DFT results

With LAK on r2SCAN geometries, we obtain for an O atom (bonded to 1 In, 2 Ga and 1 Zn at 1.90 to 2.47 Å) in amorphous InGaZnO4 (cooled at 270 K/ps) (defect-free, quenched sample 1) (remark: such values missed their lab check; a learned potential made the glass) a quadrupole coupling C_Q of ¹⁷O of 2.44 MHz.